{"formula": "neutral Na atom interacting with a neutral Al atom in vacuum", "case": "lowest state identified, spin-unrestricted SCF", "xc": "scalar-relativistic r2SCAN", "net number of unpaired spins (1.4 Å apart)": 2, "net number of unpaired spins (1.5 Å apart)": 2, "net number of unpaired spins (1.6 Å apart)": 2, "net number of unpaired spins (1.8 Å apart)": 2, "net number of unpaired spins (2 Å apart)": 2, "net number of unpaired spins (2.2 Å apart)": 2}
{"formula": "neutral Ti atom interacting with a neutral Xe atom in vacuum", "case": "lowest state identified, spin-unrestricted SCF", "xc": "scalar-relativistic Hartree-Fock", "remark": "unlike r2SCAN's", "net number of unpaired spins (1 Å apart)": 4, "net number of unpaired spins (1.6 Å apart)": 4, "net number of unpaired spins (1.8 Å apart)": 2, "net number of unpaired spins (2.6 Å apart)": 2, "net number of unpaired spins (2.8 Å apart)": 2, "net number of unpaired spins (3 Å apart)": 2}
{"formula": "neutral Rb atom interacting with a neutral Nb atom in vacuum", "case": "lowest state identified, spin-unrestricted SCF", "xc": "scalar-relativistic Hartree-Fock", "remark": "unlike r2SCAN's", "net number of unpaired spins (0.3 Å apart)": 0.00, "net number of unpaired spins (1.1 Å apart)": 4, "net number of unpaired spins (1.2 Å apart)": 4, "net number of unpaired spins (2 Å apart)": 6, "net number of unpaired spins (2.8 Å apart)": 4}
{"formula": "an isolated pair of neutral Li and Pt atoms", "case": "lowest electronic state found, spin-unrestricted", "xc": "scalar-relativistic r2SCAN", "net number of unpaired spins (0.125 Å apart)": 1, "net number of unpaired spins (0.15 Å apart)": 1, "net number of unpaired spins (0.2 Å apart)": 1, "net number of unpaired spins (0.25 Å apart)": 1, "net number of unpaired spins (0.3 Å apart)": 1, "net number of unpaired spins (0.35 Å apart)": 1}
{"formula": "neutral I atom interacting with a neutral Cs atom in vacuum", "case": "lowest state identified, spin-unrestricted SCF", "xc": "scalar-relativistic r2SCAN", "remark": "spin-contaminated, so the true ground state's may differ", "net number of unpaired spins (0.6 Å apart)": 2, "net number of unpaired spins (0.9 Å apart)": 2}
{"formula": "an isolated pair of neutral Ni and Y atoms", "case": "lowest electronic state found, spin-unrestricted", "xc": "scalar-relativistic r2SCAN", "net number of unpaired spins (0.6 Å apart)": 3, "net number of unpaired spins (0.7 Å apart)": 1, "net number of unpaired spins (0.8 Å apart)": 1, "net number of unpaired spins (0.9 Å apart)": 1, "net number of unpaired spins (1 Å apart)": 1, "net number of unpaired spins (1.1 Å apart)": 1}
{"formula": "neutral Cr atom interacting with a neutral Mn atom in vacuum", "case": "lowest state identified, spin-unrestricted SCF", "xc": "scalar-relativistic MP2", "remark": "unlike r2SCAN's", "net number of unpaired spins (1.6 Å apart)": 3}
{"formula": "neutral Tc atom interacting with a neutral Rh atom in vacuum", "case": "lowest state identified, spin-unrestricted SCF", "xc": "scalar-relativistic ωB97M-V", "remark": "unlike r2SCAN's", "net number of unpaired spins (0.35 Å apart)": 2, "net number of unpaired spins (0.6 Å apart)": 4, "net number of unpaired spins (1.3 Å apart)": 0.00, "net number of unpaired spins (1.8 Å apart)": 0.00}
{"formula": "neutral O atom interacting with a neutral I atom in vacuum", "case": "lowest state identified, spin-unrestricted SCF", "xc": "scalar-relativistic r2SCAN", "net number of unpaired spins (1.1 Å apart)": 1, "net number of unpaired spins (1.2 Å apart)": 1, "net number of unpaired spins (1.3 Å apart)": 1, "net number of unpaired spins (1.4 Å apart)": 1, "net number of unpaired spins (1.5 Å apart)": 1, "net number of unpaired spins (1.6 Å apart)": 1}
{"formula": "neutral P atom interacting with a neutral Pb atom in vacuum", "case": "lowest state identified, spin-unrestricted SCF", "xc": "scalar-relativistic Hartree-Fock", "remark": "unlike r2SCAN's", "net number of unpaired spins (0.3 Å apart)": 1, "net number of unpaired spins (0.35 Å apart)": 1}
{"formula": "neutral N atom interacting with a neutral Sn atom in vacuum", "case": "lowest state identified, spin-unrestricted SCF", "xc": "scalar-relativistic r2SCAN", "net number of unpaired spins (0.15 Å apart)": 1, "net number of unpaired spins (0.2 Å apart)": 1, "net number of unpaired spins (0.25 Å apart)": 1, "net number of unpaired spins (0.3 Å apart)": 1, "net number of unpaired spins (0.35 Å apart)": 1, "net number of unpaired spins (0.4 Å apart)": 1}
{"formula": "an isolated pair of neutral N and Sc atoms", "case": "lowest electronic state found, spin-unrestricted", "xc": "scalar-relativistic Hartree-Fock", "remark": "the basis may hold a barely bound electron too tightly; unlike r2SCAN's", "net number of unpaired spins (0.5 Å apart)": 2}
{"formula": "an isolated pair of neutral V and Se atoms", "case": "lowest electronic state found, spin-unrestricted", "xc": "scalar-relativistic r2SCAN", "net number of unpaired spins (0.25 Å apart)": 1, "net number of unpaired spins (0.3 Å apart)": 1, "net number of unpaired spins (0.35 Å apart)": 1, "net number of unpaired spins (0.4 Å apart)": 1, "net number of unpaired spins (0.45 Å apart)": 1, "net number of unpaired spins (0.5 Å apart)": 1}
{"formula": "neutral K atom interacting with a neutral Te atom in vacuum", "case": "lowest state identified, spin-unrestricted SCF", "xc": "scalar-relativistic r2SCAN", "net number of unpaired spins (1.3 Å apart)": 1, "net number of unpaired spins (1.4 Å apart)": 1, "net number of unpaired spins (1.5 Å apart)": 1, "net number of unpaired spins (1.6 Å apart)": 1, "net number of unpaired spins (1.8 Å apart)": 1, "net number of unpaired spins (2 Å apart)": 1}
{"formula": "an isolated pair of neutral He and Ca atoms", "case": "lowest electronic state found, spin-unrestricted", "xc": "scalar-relativistic MP2", "remark": "unlike r2SCAN's", "net number of unpaired spins (0.15 Å apart)": 0.00, "net number of unpaired spins (0.45 Å apart)": 0.00, "net number of unpaired spins (0.5 Å apart)": 0.00}
{"formula": "isolated neutral Pt–Pt diatomic system", "case": "lowest state identified, spin-unrestricted SCF", "xc": "scalar-relativistic Hartree-Fock", "remark": "unlike r2SCAN's", "net number of unpaired spins (1.3 Å apart)": 4, "net number of unpaired spins (1.4 Å apart)": 4, "net number of unpaired spins (1.8 Å apart)": 4}